Simulation summary

r2SCAN + Boltzmann transport with electron-phonon scattering run on PbLi3 [#225] (remark: this method missed its lab check) finished: resistivity due to electron-phonon scattering at 295 K = 15.4 uOhm cm, carrier mean free path of the electrons at 295 K, as the ρλ product over the electron-phonon resistivity = 8.31 nm
RPBE + Boltzmann transport run on full-Heusler Ga2IrLi (remark: the same calculation in r2SCAN missed its lab check) finished: resistivity due to electron-phonon scattering at 295 K = 20.0 uOhm cm, resistivity due to electron-phonon scattering at 373 K = 25.5 uOhm cm, resistivity due to electron-phonon scattering at 673 K = 46.3 uOhm cm
PBEsol + Boltzmann transport with electron-phonon scattering run on D022 TaAl3 (remark: the same calculation in r2SCAN missed its lab check) finished: a-axis phonon-limited resistivity at 295 K = 23.5 uOhm cm, ρ_ph along the c axis at 295 K = 23.1 uOhm cm, phonon-limited electrical resistivity at 295 K from the direction-averaged conductivity = 23.4 uOhm cm, carrier mean free path of the electrons at 295 K, as the ρλ product over the electron-phonon resistivity = 23.5 nm
PBEsol + Boltzmann transport with electron-phonon scattering run on RhTe [#194] (remark: the same calculation in r2SCAN missed its lab check) finished: a-axis phonon-limited resistivity at 295 K = 21.9 uOhm cm, ρ_ph along the c axis at 295 K = 19.5 uOhm cm, phonon-limited electrical resistivity at 295 K from the direction-averaged conductivity = 21.0 uOhm cm, carrier mean free path of the electrons at 295 K, as the ρλ product over the electron-phonon resistivity = 4.74 nm
RPBE + Boltzmann transport run on L12 LiAl3 (remark: the same calculation in r2SCAN missed its lab check) finished: resistivity due to electron-phonon scattering at 295 K = 5.04 uOhm cm, resistivity due to electron-phonon scattering at 373 K = 6.64 uOhm cm, resistivity due to electron-phonon scattering at 673 K = 12.6 uOhm cm
RPBE + Boltzmann transport run on Pt2CdZn [P4/mmm] (remark: the same calculation in r2SCAN missed its lab check) finished: a-axis phonon-limited resistivity at 295 K = 4.70 uOhm cm, ρ_ph along the c axis at 295 K = 3.17 uOhm cm, direction-averaged phonon-limited resistivity at 295 K = 4.05 uOhm cm
RPBE + Boltzmann transport with electron-phonon scattering run on AuCd-type PtMo, lattice parameters b < a < c (remark: the same calculation in r2SCAN missed its lab check) finished: a-axis phonon-limited resistivity at 295 K = 20.4 uOhm cm, b-axis phonon-limited resistivity at 295 K = 18.3 uOhm cm, ρ_ph along the c axis at 295 K = 40.7 uOhm cm, phonon-limited electrical resistivity at 295 K from the direction-averaged conductivity = 23.4 uOhm cm, carrier mean free path of the electrons at 295 K, as the ρλ product over the electron-phonon resistivity = 4.07 nm
r2SCAN + Boltzmann transport with electron-phonon scattering run on C40 NbSi2 [P6222] (remark: this method missed its lab check) finished: a-axis phonon-limited resistivity at 295 K = 39.9 uOhm cm, ρ_ph along the c axis at 295 K = 21.2 uOhm cm, phonon-limited electrical resistivity at 295 K from the direction-averaged conductivity = 30.8 uOhm cm, carrier mean free path of the electrons at 295 K, as the ρλ product over the electron-phonon resistivity = 6.53 nm
r2SCAN + SOC + Boltzmann transport run on L12 In3Y (remark: the same calculation in r2SCAN missed its lab check) finished: resistivity due to electron-phonon scattering at 295 K = 14.2 uOhm cm, resistivity due to electron-phonon scattering at 373 K = 17.7 uOhm cm, resistivity due to electron-phonon scattering at 673 K = 31.1 uOhm cm
PBEsol + Boltzmann transport run on D8m Mo5Si3 (remark: the same calculation in r2SCAN missed its lab check; the mean free path is too short for Boltzmann transport to be reliable) finished: a-axis phonon-limited resistivity at 295 K = 41.2 uOhm cm, ρ_ph along the c axis at 295 K = 48.9 uOhm cm, direction-averaged phonon-limited resistivity at 295 K = 43.5 uOhm cm
r2SCAN + Boltzmann transport run on breithauptite (NiSb) (remark: this method missed its lab check) finished: a-axis phonon-limited resistivity at 295 K = 7.63 uOhm cm, ρ_ph along the c axis at 295 K = 9.87 uOhm cm, direction-averaged phonon-limited resistivity at 295 K = 8.25 uOhm cm
r2SCAN + Boltzmann transport run on B2 AuMg [#221] (remark: this method missed its lab check) finished: resistivity due to electron-phonon scattering at 295 K = 5.73 uOhm cm, resistivity due to electron-phonon scattering at 373 K = 7.30 uOhm cm, resistivity due to electron-phonon scattering at 673 K = 13.3 uOhm cm